DFT results

With r2SCAN meta-GGA, we obtain for the 102 O atoms in amorphous In-Ga-Zn oxide (In:Ga:Zn = 3:2:1) (defect-free, quenched sample 7) (remark: not checked against measurements; a learned potential made the glass) an initial-state σ(ΔEB) of O 1s across atoms of 0.34 eV, a min. O 1s ΔEB (initial state, vs. mean) of -0.92 eV and a highest O 1s binding energy shift from the atoms' average in the initial-state approximation of 0.69 eV.